First-principles data

crystal & symmetry & system & functional & remark & result \\
\hline
the gas-phase dissociation YH(NHMe)2⁺ → YH(NHMe)⁺ + NHMe & - & - & ωB97M-V//ωB97X-D3(BJ) & not checked against measurements & reaction energy for dissociation at 0 K 1.89 eV \\
AlN(0001) with 0.75 ML NH$_2$ + 0.25 ML NH$_3$ on the surface Al atoms & - & reaction N-H* + HfCp(NMe2)3 → N-Hf(NMe2)3* + CpH (HfCp(NMe2)3 = (cyclopentadienyl)tris(dimethylamido)hafnium), 1.00 nm² slab cell, gas phase at 10 Pa & transition-state theory on HSE06-D3(BJ)//r2SCAN+rVV10 & r2SCAN+rVV10 missed its lab check on sticking probabilities; a lower path may exist; the polar slab has an unscreened field; with estimated vibrations & log k (base 10, k in s⁻¹) for the surface reaction from the adsorbed state at 250 °C -20.6 \\
isolated HCl molecule on unsupported graphene with a V$_6$ pore (one hexagon removed) lined by 6 N atoms in place of C & - & - & transition-state theory on r2SCAN+rVV10 & not checked against measurements; rough, by a factor of ten or more; no tunnelling & log10(rate/s⁻¹) for single-pore barrier crossing from the gas (p = 1 bar, T = 25 °C) -7.1; base-10 logarithm of the per-pore translocation prefactor in s⁻¹ from the gas phase at 1 bar and 25 °C 3.7; log10(rate/s⁻¹) for single-pore barrier crossing from the gas (p = 1 bar, T = 400 °C) -0.5; base-10 logarithm of the per-pore translocation prefactor in s⁻¹ from the gas phase at 1 bar and 400 °C 4.2 \\
CH$_3$CH$_2$CH adsorbed on the Ru (10$\bar{1}$5) facet & - & - & RPBE//rev-vdW-DF2 & the same calculation in rev-vdW-DF2 missed its lab check & energy of formation from CH$_4$(g) and H$_2$(g) 2.42 eV \\
bare W(110) slab & - & reaction [S]* + Ru(tmm)(CO)3 → [S]Ru(tmm)(CO)2* + CO (Ru(tmm)(CO)3 = tricarbonyl(trimethylenemethane)ruthenium) at a full inhibitor layer of butanethiol (bound by BuSH → C4H9* + S* + ½ H2; 2.7 per nm²), 1.48 nm² slab cell, gas phase at 10 Pa & transition-state theory on rev-vdW-DF2//r2SCAN+rVV10 & not checked against measurements; from a constrained structure, not a true saddle; with estimated vibrations & log k (base 10, k in s⁻¹) for the surface reaction from the adsorbed state at 250 °C 0.9 \\
the aqueous cleavage of the Zn-O bond of Zn(OH)(H2O)2-OIn(OH)2(H2O) (a cluster model of an oxide of In, Ga, Zn or Sn, such as IGZO or ITO) by HF with H3O⁺ & - & 3 further explicit waters, etchant at 1 mol/L, its parts already together, a path on which the metal first binds the new group & ωB97M-V/SMD//B3LYP-D4 & this method missed its lab check; the metal has fewer neighbors than in many solids, so may react far more easily than its film; the metal may hold too few waters; ωB97M-V's barriers on metals are below measured ones; forms with a further bridge, which can be much lower, were left out & overall free-energy barrier ΔG‡ (25 °C, largest climb from the reactants or any earlier minimum) 39.7 kJ/mol; base-10 logarithm of the per-bond Eyring rate in s⁻¹ at 25 °C and a pre-associated etchant concentration of 1 mol L⁻¹ 5.8 \\
clean NiAl(110) & - & O atom (bonded to H and C) of intact adsorbed acetic acid, adsorption density 1.08 nm⁻² & PBEsol ΔSCF on r2SCAN+rVV10 geometries & not checked against measurements; at best metastable, as a reacted form is lower & O 1s core-electron binding energy shift (ΔCEBE) from the O with bonded neighbours H and C in AcOH vapour, once the pre-adsorption work function is added to the surface value -1.73 eV \\
clean TiN(100) & - & C atom (bonded to 3 H and N; one of 6 alike) of intact adsorbed ZrCp(NMe2)3, adsorption density 0.86 nm⁻² & PBEsol ΔSCF on r2SCAN+rVV10 geometries & not checked against measurements & C 1s core-level shift with respect to C bound to 3 H and N in gaseous ZrCp(NMe2)3 after adding the adsorbate-free surface's work function -1.95 eV \\
sapphire (alumina) & - & Rh interstitial, μ$_{tot}$(q = -1) = 0 μB, μ$_{tot}$(q = -2) = 1 μB & HSE06 + one-dimensional multiphonon theory & the same atoms are lower as another defect; from an extrapolated curve; such values missed their lab check badly, and real capture can be far faster & electron capture cross section by direct multiphonon emission at room temperature for the defect in charge state -1 7.5e-19 cm²; electron capture cross section by direct multiphonon emission at 150 K for the defect in charge state -1 2.5e-21 cm²; electron capture cross section by direct multiphonon emission at 450 K for the defect in charge state -1 1e-17 cm²; electron trapping coefficient at room temperature via direct multiphonon emission, trap charge state -1 prior to capture 1.4e-11 cm³/s; apparent activation energy for thermally activated electron capture, from σ$_n$(T) near 300 K, capture at charge -1 0.19 eV \\
CaPt$_5$ & P6/mmm & DFT-r2SCAN optimised crystal structure & LAK + Boltzmann transport with a constant mean free path & not checked against measurements & transverse orbital magnetoresistance ratio averaged over three axes for field times mean free path of 100 T nm 2.5 %; transverse orbital magnetoresistance ratio averaged over three axes for field times mean free path of 1000 T nm 51 %; orbital Δρ$_∥$/ρ$_0$ averaged over three axes at Bℓ = 100 T·nm 0.94 %; orbital Δρ$_∥$/ρ$_0$ averaged over three axes at Bℓ = 1000 T·nm 13 % \\
interstitial H in amorphous InGaZnO4 & - & 168-atom sample no. 2 & DFT (r2SCAN) & a learned potential made the glass; not checked against measurements; the RPA puts such levels lower in energy & thermodynamic transition level (+1/-1) below E$_C$ (most favorable site per charge state, only hydride configurations at q = -1) -0.96 eV \\
non-crystalline SiO$_2$ carrying 4.1 Si-CH$_3$ terminations per nm² of surface & - & O atom (in O4Ru; bonded to Ru, and to Si of the surface) of reacted RuO4 (turned into CH3O4Ru (with CH3 from the slab, on Si)), adsorption density 0.69 nm⁻² & r2SCAN on r2SCAN+rVV10 geometries & one small patch, and a learned potential made the glass; other products may be lower & Bader charge on O in the ground state -1.25 e; O Bader charge (core-hole state, incl. hole charge) -0.76 e; adsorbate's uptake of Bader electrons in response to core ionisation (overstates the charge transfer) 0.23 \\
isolated neutral Sb–Tl atom pair & - & spin treatment: unrestricted, state: lowest found & scalar-relativistic r2SCAN & - & net unpaired electron count at an internuclear distance of 0.4 Å 2; net unpaired electron count at an internuclear distance of 0.45 Å 2; net unpaired electron count at an internuclear distance of 0.6 Å 4; net unpaired electron count at an internuclear distance of 0.7 Å 2; net unpaired electron count at an internuclear distance of 0.8 Å 2; net unpaired electron count at an internuclear distance of 0.9 Å 2 \\
gaseous BCl2(OSiMe3) & - & name: dichloro(trimethylsiloxy)borane & binary-encounter-Bethe (BEB) theory on Hartree-Fock orbitals with an ωB97M-V threshold & not checked against measurements & electron-impact ionization rate constant (Maxwellian EEDF, T$_e$ = 2 eV) 2.7e-16 m³/s; electron-impact ionization rate constant (Maxwellian EEDF, T$_e$ = 3 eV) 2.8e-15 m³/s; electron-impact ionization rate constant (Maxwellian EEDF, T$_e$ = 5 eV) 2.2e-14 m³/s; electron-impact ionization rate constant (Maxwellian EEDF, T$_e$ = 10 eV) 1.3e-13 m³/s \\
monoclinic HfO2 & P21/c & Si on Hf's site, net spin 1 μB at charge -1 and 0 μB at charge -2 & DD-r2SCAN + one-dimensional multiphonon theory with HSE06 coupling & such values missed their lab check badly, and real capture can be far faster & electron capture cross section by direct multiphonon emission at room temperature for the defect in charge state -1 3.2e-16 cm² \\
initially bare Ge(100), with buckled dimers (p(2×2)), after adsorbing 1.6 HBr per nm² & - & removal of one surface atom as GeBr2(g), 1.28 nm² cell & rev-vdW-DF2//r2SCAN+rVV10 & not checked against measurements; an upper bound & removal energy at the easiest site found, with any ligands taken from the surface 3.10 eV \\
an isolated pair of neutral As and Y atoms & - & lowest electronic state found, classical scattering by the repulsive part of the potential, by centre-of-mass energy & scalar-relativistic ωB97M-V & not checked against measurements & transport cross section at 100 eV 4.58 Å²; transport cross section at 300 eV 2.78 Å²; transport cross section at 1000 eV 1.47 Å²; transport cross section at 3000 eV 0.780 Å² \\
the Σ25 (710)[001] symmetric tilt grain boundary in fcc Al & - & - & DFT-PBEsol & not checked against measurements & work of separation 1.77 J/m2 \\
the gas-phase reaction Hf(CH2Ph)Cl3 → HfCl3 + CH2Ph & - & - & PBE0-D3(BJ) & not checked against measurements & bond dissociation enthalpy (BDE) at 298 K 273.0 kJ/mol; reaction entropy change at 298 K, 1 bar 176 J/(mol K) \\
cleavage of the FeBr$_2$(CO)–CO bond in gas-phase FeBr$_2$(CO)$_2$ & - & - & PBE0-D3(BJ)//ωB97X-D3(BJ) & not checked against measurements & 0 K bond dissociation energy 0.64 eV \\
adatom of O on free-standing monolayer MoS2 (2H) under 2% biaxial compression & - & - & r2SCAN+rVV10 & - & most stable charge state for E$_F$ at midgap 0.00 e \\
gas-phase reaction ReF2 → ReF + F & - & - & a collision-limit estimate on PBE0-D3(BJ) & not checked against measurements; a ground state's spin is unsure & maximum possible log10 k∞ at 200 °C, k∞ in s⁻¹ -44.7; maximum possible log10 k∞ at 300 °C, k∞ in s⁻¹ -34.0; maximum possible log10 k∞ at 400 °C, k∞ in s⁻¹ -26.5 \\
am-Ga$_2$O$_3$ & - & Ga atom (bonded to 6 O; to 5 O without the defect; 3.41 Å from the defect) at an O vacancy holding one H (charge +1; as H on metal; the missing O was bonded to 3 Ga; nearest metals Ga at 1.7 Å, Ga at 1.8 Å, Ga at 2.4 Å, Ga at 3.0 Å and Ga at 3.1 Å) & DFT (r2SCAN) & such values missed their lab check; a learned potential made the glass; includes a lasting rearrangement of the glass & C_Q(⁷¹Ga) 14.7 MHz; η$_Q$ 0.62 \\
gaseous In2(C4H10N2O2)(Me)4 (C4H10N2O2 has SMILES CN([O-])CCN(C)[O-]) & - & from the crystal with space group Pbcn, 4 formula units per primitive cell, hypothetical packing copied from the Ga analogue & rev-vdW-DF2 & - & total dipole moment μ$_{tot}$ 3.32 D; In-O bond length (avg.) 2.153 Å; In-C bond length (avg.) 2.169 Å; In-N bond length (avg.) 2.330 Å \\
one Mg atom on a freestanding ML h-BN membrane with a tetra-vacancy (N site and its three nearest-neighbour sites empty) & - & where the atom settles on the sheet & r2SCAN+rVV10 & - & Bader effective charge of Mg, positive for electron loss 1.76 e; site-projected moment of Mg (Hirshfeld scheme) 0.00 μ_B; total spin moment M$_{tot}$ 4 μ_B; nearest-neighbour Mg–N distance 2.15 Å \\
an isolated pair of neutral He and La atoms & - & lowest electronic state found, head-on collision, by centre-of-mass energy & scalar-relativistic LDA & not checked against measurements & distance of closest approach at 1000 eV 0.2946 Å; distance of closest approach at 3000 eV 0.1724 Å \\
freestanding 2H-phase WSe$_2$ monolayer with one Se atom replaced by W under 2% in-plane biaxial tension & - & - & rev-vdW-DF2 & such values missed their lab check & charge-state transition level (−1/0) referenced to the VBM 1.21 eV; charge-state transition level (−1/0) under the CBM 0.16 eV; defect level ε(0/-1) with respect to the vacuum level -4.20 eV \\
ruthenium aluminide & Pm$\bar{3}$m & [011]-oriented step edge on the aluminum-terminated (100) face, unreconstructed, one layer high, from the vicinal (2 -1 1) surface with terraces 4.2 Å wide, second lowest-energy edge termination in PBEsol at midway chemical potentials, whose least coordinated atom is Al with 4 neighbours, with 1 more Al atom per period than the crystal and its terraces would have & DFT-PBEsol & the same calculation in r2SCAN+rVV10 missed its lab check & formation energy per step period at the center of the chemical potential range bounded by the pure elements 1908 meV; formation energy per unit length of step edge (chemical potentials centered between the pure-element bounds) 453.0 meV/Å; step formation energy per period in the Ru-rich limit (μ_Ru of pure Ru) 2522 meV; step formation energy per period in the Al-rich limit (μ_Al of pure Al) 1293 meV \\
bixbyite In2O3 & Ia-3 & Cu on In's site, on the In site with 6 O neighbours at a mean 2.18 Å, net spin 2 μB at charge 0 and 1 μB at charge -1, in a metastable form at charge -1 & DFT (r2SCAN) & one charge would lose its carrier to a band; the host also self-traps holes; such energies were too low in their lab check & vertical optical emission energy, defect to valence band, charge -1 before capture 0.88 eV \\
one Zr atom on free-standing monolayer 1H-WS2 with two S vacancies, one in each face and as close as they can be & - & where it lands, in a periodic sheet of 79 atoms & r2SCAN+rVV10 & - & absolute HOMO level on the vacuum scale, atom side -5.21 eV; E$_{LUMO}$ vs. vacuum level on the side with the atom -3.89 eV \\
gas-phase dissociation SbH(NHMe)2 → Sb(NHMe)2 + H & - & - & ωB97M-V//ωB97X-D3(BJ) & not checked against measurements & 0 K bond dissociation energy 2.74 eV \\
aqueous reaction Ti(OH)$_3$-OSi(OH)$_3$ + HCl (Ti–O cleavage, Ti silicate cluster model) & - & 3 additional explicit water molecules, 1 M preassociated etchant, incoming ligand binds to the metal first & ωB97M-V/SMD//B3LYP-D4 & this method missed its lab check; the metal has fewer neighbors than in many solids, so may react far more easily than its film; the metal may hold too few waters; ωB97M-V's barriers on metals are below measured ones; forms with a further bridge, which can be much lower, were left out & gas-phase electronic energy component of the Gibbs free energy of activation at 25 °C 64.8 kJ/mol; continuum solvation component of the Gibbs free energy barrier at 25 °C -8.3 kJ/mol; ZPE correction to the activation free energy at 25 °C -12.6 kJ/mol; thermal enthalpy term ΔH‡_therm of the Gibbs energy of activation at 25 °C 0.8 kJ/mol; contribution of the entropy of activation to ΔG‡ at 25 °C (−TΔS‡) -2.8 kJ/mol \\